DFT results

## Fe on CdSe(0001)
r2SCAN with HSE06 band edges results
remark: this method failed a lab check: a barrier's change between two contacts on one III–V crystal; this method failed a lab check: a barrier's change between two nitrides or other such compounds on Si or Ge
electron injection barrier: -0.19 eV
hole injection barrier: 1.60 eV

## Pt$_{3}$Si/diamond(100) Schottky junction
r2SCAN with HSE06 band edges results
remark: this method failed its lab check
electron injection barrier: 4.48 eV
hole injection barrier: 0.81 eV

## Mg-terminated KMgF$_{3}$(001) (cubic perovskite type) with a RuAl(110) overlayer
r2SCAN+rVV10 with HSE06 band edges results
electron injection barrier: 4.55 eV

## P63/mmc V2AlC(0001) on P63/mmc InSe(0001)
r2SCAN+rVV10 with HSE06 band edges results
remark: this method failed a lab check: a barrier's change between two metals on one substrate
electron injection barrier: 0.46 eV
hole injection barrier: 0.66 eV

## Pd$_{13}$Te$_{3}$(100)/LiF(100)
r2SCAN+rVV10 with HSE06 band edges results
remark: this method failed a lab check: a barrier's change between two metals on one substrate
electron injection barrier: 6.41 eV
hole injection barrier: 5.44 eV

## a-Al$_{0.5}$Y$_{0.5}$O$_{1.09}$N$_{0.27}$/4H-SiC
r2SCAN with hybrid band edges results
remark: a learned potential made the glass; this method failed a lab check: barrier for electrons
ΔE$_{c}$ (insulator relative to the semiconductor): 0.501 eV

## PdAs$_{2}$(111)/SnSb$_{2}$Te$_{4}$(0001)
r2SCAN+rVV10 with HSE06 band edges results
remark: this method failed a lab check: a barrier's change between two metals on one substrate
electron injection barrier: -0.14 eV
hole injection barrier: 0.36 eV

## Fe(110) on SnO(001) (litharge structure)
r2SCAN+rVV10 with HSE06 band edges results
electron injection barrier: -0.22 eV

## VSn$_{2}$/3C-SiC(110) Schottky junction
r2SCAN with HSE06 band edges results
remark: this method failed its lab check
electron injection barrier: 0.51 eV
hole injection barrier: 1.72 eV

## YSi/Ge(110) Schottky junction
r2SCAN with HSE06 band edges results
electron injection barrier: 0.44 eV
hole injection barrier: 0.22 eV

## a-Ca$_{0.8}$Al$_{0.2}$O$_{1.1}$/GaN
r2SCAN with hybrid band edges results
remark: a learned potential made the glass; this method failed a lab check: barrier for electrons
ΔE$_{c}$ (insulator relative to the semiconductor): 1.402 eV

## PdCu$_{3}$/α-Ga$_{2}$O$_{3}$(11$\bar{2}$0) Schottky junction
r2SCAN with HSE06 band edges results
remark: this method failed its lab check
electron injection barrier: 1.58 eV
hole injection barrier: 3.05 eV

## NiB(110)/CaMoO$_{4}$(001)
r2SCAN+rVV10 with HSE06 band edges results
remark: this method failed a lab check: a barrier's change between two metals on one substrate
electron injection barrier: 0.66 eV
hole injection barrier: 4.16 eV

## Y(0001) on LiNbO3(11−20) (lithium niobate structure)
r2SCAN+rVV10 with HSE06 band edges results
remark: the interface didn't stay intact
electron injection barrier: 0.46 eV

## C2/c Cu6Sn5(001) on Fd-3m Ca2Ta2O7(110)
r2SCAN+rVV10 with HSE06 band edges results
remark: this method failed a lab check: a barrier's change between two metals on one substrate
electron injection barrier: 1.23 eV
hole injection barrier: 2.48 eV

## LaSb(100)/InGaN$_{2}$(010) [wurtzite (10-10)]
r2SCAN+rVV10 with HSE06 band edges results
remark: this method failed a lab check: a barrier's change between two metals on one substrate
electron injection barrier: 0.18 eV
hole injection barrier: 1.41 eV

## P63/mmc PtSb(10-10) on P213 RuSi(110)
r2SCAN+rVV10 with HSE06 band edges results
remark: this method failed a lab check: a barrier's change between two metals on one substrate
electron injection barrier: 0.43 eV
hole injection barrier: 0.27 eV

## Nb$_{5}$Te$_{4}$/Si(100) Schottky junction
r2SCAN with HSE06 band edges results
remark: this method failed its lab check
electron injection barrier: 0.43 eV
hole injection barrier: 0.69 eV

## Pnma Ni3B(001) on C2/m HgCdO2(100)
r2SCAN+rVV10 with HSE06 band edges results
remark: this method failed a lab check: a barrier's change between two metals on one substrate
electron injection barrier: 0.43 eV
hole injection barrier: 1.42 eV

## Be on BAs(110)
r2SCAN with HSE06 band edges results
remark: this method failed a lab check: a barrier's change between two contacts on one III–V crystal; this method failed a lab check: a barrier's change between two nitrides or other such compounds on Si or Ge
electron injection barrier: 1.24 eV
hole injection barrier: 0.52 eV

## P63/mmc Pr(0001) on Pbcn AlTaO4(010)
r2SCAN+rVV10 with HSE06 band edges results
remark: this method failed a lab check: a barrier's change between two metals on one substrate; 4f levels left out
electron injection barrier: 0.57 eV
hole injection barrier: 4.42 eV

## amorphous Zr0.9Hf0.1O2 on 4H-SiC
r2SCAN with hybrid band edges results
remark: a learned potential made the glass; this method failed a lab check: barrier for electrons
ΔE$_{c}$ (insulator relative to the semiconductor): 0.407 eV

## K(111)/hexagonal ZnS(0001)A [4H polytype]
r2SCAN+rVV10 with HSE06 band edges results
remark: this method failed a lab check: a barrier's change between two metals on one substrate
electron injection barrier: 0.80 eV
hole injection barrier: 2.64 eV

## LaScO$_{3}$(001) (orthorhombic perovskite type) with a Hf(0001) overlayer
r2SCAN+rVV10 with HSE06 band edges results
electron injection barrier: 1.46 eV

## CoGa$_{3}$/ZnO(000$\bar{1}$) Schottky junction
r2SCAN with HSE06 band edges results
remark: this method failed its lab check
electron injection barrier: -0.09 eV
hole injection barrier: 2.59 eV

## a-Al$_{0.8}$Y$_{0.2}$O$_{1.5}$/GaSb
r2SCAN with hybrid band edges results
remark: a learned potential made the glass; this method failed its lab check
ΔE$_{c}$ (insulator relative to the semiconductor): 2.418 eV
ΔE$_{v}$ (semiconductor relative to the insulator): 3.958 eV

## LaScO$_{3}$(001) (orthorhombic perovskite type) with a CuPd(110) overlayer
r2SCAN+rVV10 with HSE06 band edges results
electron injection barrier: 2.95 eV

## Pm-3m ZrRh3(111) on R-3c IrF3(01-12)
r2SCAN+rVV10 with HSE06 band edges results
remark: this method failed a lab check: a barrier's change between two metals on one substrate
electron injection barrier: 2.38 eV
hole injection barrier: 0.85 eV

## VN/BP(001) Schottky junction
r2SCAN with HSE06 band edges results
remark: this method failed a lab check: a barrier's change between two contacts on one III–V crystal; this method failed a lab check: a barrier's change between two nitrides or other such compounds on Si or Ge
electron injection barrier: 1.26 eV
hole injection barrier: 0.69 eV

## Mo(110) on SiC(110) (zinc blende structure)
r2SCAN+rVV10 with HSE06 band edges results
electron injection barrier: 0.48 eV
observed: Mo on SiC (4H): Schottky barrier for electrons 1.11 eV (film, (0001) face, n-type, as deposited, I-V)

## I4/mcm Nb5Si3(101) on R-3 ZnPtF6(01-12)
r2SCAN+rVV10 with HSE06 band edges results
remark: this method failed a lab check: a barrier's change between two metals on one substrate
electron injection barrier: 0.83 eV
hole injection barrier: 3.43 eV

## K-terminated KMgF$_{3}$(001) (cubic perovskite type) with a Co(0001) overlayer
r2SCAN+rVV10 with HSE06 band edges results
electron injection barrier: 5.42 eV